* CuLaRhY in Amm2: r2SCAN G 20.3 GPa, modulus of elasticity in tension 55.7 GPa, Poisson's ratio 0.37, ρ 7.17 g cm⁻³, bulk modulus under hydrostatic loading 72.2 GPa, universal elastic anisotropy (AU) 0.71
* CaLaY₂ in R3̄m: r2SCAN lightness in the CIE L*a*b* color space 83, a* coordinate in CIELAB color space 1, CIE b* -1, C* 2
* Ba2SrIr in Cmcm: r2SCAN+rVV10 magnetisation μ0M 0.014 T, electron spin polarisation at εF -3 %
* GaPt₃ in I4/mcm: r2SCAN maximum ρλ over the transport axes 15.7 ×10⁻¹⁶ Ω m²
* Al₃CrGe₂Zr₃ in P6̄2m: r2SCAN (remark: metallic, and in good metals electrons carry most of the heat) K/G 1.76, longitudinal sound velocity 6.10 km/s, shear wave velocity 3.47 km/s, mean sound velocity vm 3.86 km/s, Debye temperature (ΘD) 443 K, minimum lattice thermal conductivity κ_min 1.1 W/(m K)
* CaGeO₅Ti in C2/c: r2SCAN electron occupation of the 3d subshell per titanium atom 1.9, mean energy of the filled titanium 3d states measured from the valence band edge -2.96 eV, electron occupation of the 4s subshell per germanium atom 0.5, mean energy of the filled germanium 4s states measured from the valence band edge -6.83 eV, electron occupation of the 4p subshell per germanium atom 1.0, mean energy of the filled germanium 4p states measured from the valence band edge -4.01 eV
* F₆NaRb₂Zn in Fm3̄m: r2SCAN electron occupation of the 4p subshell per rubidium atom 6.0, band center ε_4p − EF of occupied Rb states -7.19 eV, electron occupation of the 3d subshell per zinc atom 9.7, band center ε_3d − EF of occupied Zn states -4.61 eV, electron occupation of the 2p subshell per fluorine atom 5.7, band center ε_2p − EF of occupied F states -1.72 eV
* Al₄GaIrSc in P4/mmm: r2SCAN electron occupation of the 3d subshell per scandium atom 2.1, band center ε_3d − EF of occupied Sc states -2.30 eV, electron occupation of the 5d subshell per iridium atom 8.2, band center ε_5d − EF of occupied Ir states -4.01 eV, electron occupation of the 4s subshell per gallium atom 1.1, band center ε_4s − EF of occupied Ga states -6.91 eV